Calculated properties

The reaction Y-O + H2O → Y-OH + H-O of one molecule with one Y-O bond in Y$_2$O$_3$ in non-crystalline form (at one 2.18 Å bond picked as typical, with the attacked Y bonded to 6 O, and the leaving O to 5 Y at angles of 85°, 103°, 118° and 150° to the bond, in the product) was studied in r2SCAN+rVV10 (remark: a learned potential made the glass; other bonds change too; the molecule falls apart with no barrier; the attacked bond doesn't fully break), where its Y–O distance for the scissile bond (attacked to departing atom) equals 2.29 Å, its d(Y–O) between the attacked atom and the O from the molecule equals 2.38 Å, its distance between the O of the molecule and the transferred H equals 3.40 Å and its distance between the leaving O and the transferred H equals 1.01 Å.